Computed values

At the PBEsol on HSE06 geometries level, Pt(Si) in beta-silicon nitride (q = +1, S = 1/2, approximate Cs symmetry) shows a summed spin population Σρ(N) of 0.59 electrons, a summed spin population Σρ(Pt) of 0.35 electrons and a summed spin population Σρ(Si) of 0.05 electrons.